{"compound": "Si_Hf in an amorphous-HfO₂ stack between W(110) electrodes carrying 6.2×10¹⁴ additional O per cm²", "system": "in the a-HfO₂ dielectric, 3.2 Å from the terminating plane of the electrode at interface 1, first shell of 7 O, density per area 8.8×10¹³ cm⁻²", "method": "LAK", "remark": "one site in one model; includes a wider rearrangement of the stack; only its sign was checked against measurements", "shift in electron barrier height (positive if the EWF increases) [eV]": 0.03}
{"compound": "W vacancy in a stack of amorphous Al2O3 between W(110) electrodes with 6.2 more O per nm²", "system": "topmost electrode plane facing the oxide at interface 1, 2 O + 6 W ligands, Ns = 8.8×10¹³ cm⁻²", "method": "LAK", "remark": "one site in one model; includes a wider rearrangement of the stack; only its sign was checked against measurements", "shift in electron barrier height (positive if the EWF increases) [eV]": 0.37}
{"compound": "Ti on Zr's site in a stack of monoclinic ZrO2(010) between TiN(001) electrodes", "system": "2.0 Å from the electrode's outer plane at interface 1, at a site bonded to 1 N + 6 O, 9.2×10¹³ per cm²", "method": "LAK", "remark": "one site in one model; only its sign was checked against measurements", "shift in electron barrier height (positive if the EWF increases) [eV]": 0.29}
{"compound": "Al on Ta's site in a stack of monoclinic HfO₂(001) between TaC(001) electrodes", "system": "topmost electrode plane facing the oxide at interface 1, 5 C + 1 O ligands, Ns = 7.5×10¹³ cm⁻²", "method": "HSE", "remark": "one site in one model; includes another atom's leaving its site; another form of the defect shifts it differently; only its sign was checked against measurements", "shift in electron barrier height (positive if the EWF increases) [eV]": 0.26}
{"compound": "F on O's site in a stack of monoclinic HfO2(001) between TiN(111) electrodes", "system": "2.2 Å from the electrode's outer plane at interface 1, at a site bonded to 2 Hf + 1 Ti, 6.3×10¹³ per cm²", "method": "r²SCAN", "remark": "one site in one model; only its sign was checked against measurements", "shift in electron barrier height (positive if the EWF increases) [eV]": -0.06}
{"compound": "Cl_O in orthorhombic Hf₀.₅Zr₀.₅O₂ between TiN(111) electrodes with 5.6 extra O per nm²", "system": "distance to the outermost electrode plane 1.6 Å, interface 2, neighbours: 3 Ti, 1 Zr, sheet density 6.3×10¹³ cm⁻²", "method": "GGA-PBEsol", "remark": "one site in one model; the oxide holds a little charge at the Fermi level; only its sign was checked against measurements", "shift in electron barrier height (positive if the EWF increases) [eV]": -0.08}
{"compound": "O site occupied by Cl in a stack of amorphous Al₂O₃ between two Mo(110) contacts with an extra 6.2 O per nm²", "system": "distance to the outermost electrode plane 1.5 Å, interface 1, neighbours: 1 Al, 3 Mo, sheet density 8.9×10¹³ cm⁻²", "method": "HSE", "remark": "one site in one model; includes a wider rearrangement of the stack; only its sign was checked against measurements", "shift in electron barrier height (positive if the EWF increases) [eV]": -0.13}
{"compound": "O on N's site in a stack of monoclinic HfO₂(001) between TaN(001) electrodes", "system": "depth in electrode 4.3 Å (from interface 1), coordination 6 Ta, sheet density 7.5×10¹³ cm⁻²", "method": "r²SCAN", "remark": "one site in one model; includes a wider rearrangement of the stack; only its sign was checked against measurements", "shift in electron barrier height (positive if the EWF increases) [eV]": -0.02}
{"compound": "Al on N's site in a stack of amorphous HfO2 and amorphous SiO2 between TiN(001) electrodes with 1.7 more O per nm²", "system": "2.3 Å from the electrode's outer plane at interface 1 (with the amorphous HfO2), at a site bonded to 5 Ti, 8.6×10¹³ per cm²", "method": "LAK", "remark": "one site in one model; the defect moves or rebonds away from this site; includes another atom's leaving its site; includes a wider rearrangement of the stack; only its sign was checked against measurements", "shift in electron barrier height (positive if the EWF increases) [eV]": -0.26}
{"compound": "substitutional Si on the Hf site in the Pt(111)/m-HfO₂(010)/Pt(111) metal–insulator–metal stack", "system": "3.2 angstrom from the electrode's outer atomic plane at interface no. 1, inside monoclinic HfO₂, bonding partners 7 O, 9.4×10¹³ per square centimetre", "method": "HSE", "remark": "one site in one model; the defect moves or rebonds away from this site; run without spin; only its sign was checked against measurements", "shift in electron barrier height (positive if the EWF increases) [eV]": -0.13}
{"compound": "interstitial O in a Mo(110)/m-HfO₂(010)/Mo(110) stack", "system": "interface #2, 1.4 Å from the electrode's outermost atomic layer, 9.4×10¹³/cm²", "method": "r²SCAN", "remark": "one site in one model; only its sign was checked against measurements", "shift in electron barrier height (positive if the EWF increases) [eV]": 0.09}
{"compound": "F interstitial in a TiN(001)/amorphous SiO₂/TiN(001) stack containing 1.7 additional O per nm²", "system": "interface #1, 2.0 Å from the electrode's outermost atomic layer, 8.6×10¹³/cm²", "method": "r²SCAN", "remark": "one site in one model; only its sign was checked against measurements", "shift in electron barrier height (positive if the EWF increases) [eV]": 0.28}
{"compound": "oxygen vacancy in TiN(001)/amorphous Ta₂O₅/TiN(001) capacitor stack with 5.2 nm⁻² of additional oxygen", "system": "distance to the outermost electrode plane 2.0 Å, interface 1, neighbours: 1 Ta, 1 Ti, sheet density 8.6×10¹³ cm⁻²", "method": "HSE", "remark": "one site in one model; only its sign was checked against measurements", "shift in electron barrier height (positive if the EWF increases) [eV]": -0.04}
{"compound": "N on O's site in a stack of amorphous SiO2 between Pt(111) electrodes", "system": "1.3 Å from the electrode's outer plane at interface 1, at a site bonded to 2 Pt + 1 Si, 9.9×10¹³ per cm²", "method": "GGA-PBEsol", "remark": "one site in one model; only its sign was checked against measurements", "shift in electron barrier height (positive if the EWF increases) [eV]": -0.13}
{"compound": "O vacancy in a stack of orthorhombic Hf0.5Zr0.5O2 between W(001) electrodes", "system": "distance to the outermost electrode plane 1.9 Å, interface 2, neighbours: 1 W, 2 Zr, sheet density 7.5×10¹³ cm⁻²", "method": "GGA-PBEsol", "remark": "one site in one model; the oxide holds a little charge at the Fermi level; only its sign was checked against measurements", "shift in electron barrier height (positive if the EWF increases) [eV]": -0.08}
{"compound": "Ti vacancy in a stack of monoclinic HfO2(001) between Ti3AlC(001) electrodes", "system": "4.1 Å inside the electrode from interface 1, at a site bonded to 4 Al + 2 C, 7.5×10¹³ per cm²", "method": "LAK", "remark": "one site in one model; only its sign was checked against measurements", "shift in electron barrier height (positive if the EWF increases) [eV]": 0.01}
{"compound": "F substituting for O in a stack of amorphous Al₂O₃ sandwiched between TaN(001) electrodes, with 4.8 nm⁻² of excess O", "system": "distance to the outermost electrode plane 2.1 Å, interface 1, neighbours: 2 Al, 1 Ta, sheet density 8.0×10¹³ cm⁻²", "method": "LAK", "remark": "one site in one model; only its sign was checked against measurements", "shift in electron barrier height (positive if the EWF increases) [eV]": -0.17}
{"compound": "Ti on Al's site in a stack of amorphous Al2O3 between TiN(001) electrodes with 5.2 more O per nm²", "system": "2.2 Å from the electrode's outer plane at interface 1, at a site bonded to 1 N + 5 O, 8.6×10¹³ per cm²", "method": "LAK", "remark": "one site in one model; only its sign was checked against measurements", "shift in electron barrier height (positive if the EWF increases) [eV]": -0.20}
{"compound": "interstitial H in a metal/insulator/metal stack of amorphous SiO₂ between Ru(0001) electrodes, with 1.1 more O per nm²", "system": "interface #1, 1.1 Å from the electrode's outermost atomic layer, 10.5×10¹³/cm²", "method": "LAK", "remark": "one site in one model; only its sign was checked against measurements", "shift in electron barrier height (positive if the EWF increases) [eV]": 0.36}
{"compound": "N_i defect in an MIM stack, Ru(0001)/a-HfO₂/Ru(0001)", "system": "interface #1, 1.0 Å from the electrode's outermost atomic layer, 10.5×10¹³/cm²", "method": "GGA-PBEsol", "remark": "one site in one model; only its sign was checked against measurements", "shift in electron barrier height (positive if the EWF increases) [eV]": 0.05}
{"compound": "O site occupied by F in a stack of amorphous SiO₂ between two W(110) contacts with an extra 1.8 O per nm²", "system": "distance to the outermost electrode plane 3.0 Å, interface 1, neighbours: 1 Si, 2 W, sheet density 8.8×10¹³ cm⁻²", "method": "HSE", "remark": "one site in one model; the defect moves or rebonds away from this site; includes a wider rearrangement of the stack; only its sign was checked against measurements", "shift in electron barrier height (positive if the EWF increases) [eV]": 0.19}
{"compound": "O vacancy in amorphous Al₂O₃ stack with Pt(111) electrodes", "system": "distance to the outermost electrode plane 2.3 Å, interface 1, neighbours: 2 Al, 1 Pt, sheet density 9.9×10¹³ cm⁻²", "method": "r²SCAN", "remark": "one site in one model; only metastable here; only its sign was checked against measurements", "shift in electron barrier height (positive if the EWF increases) [eV]": -0.24}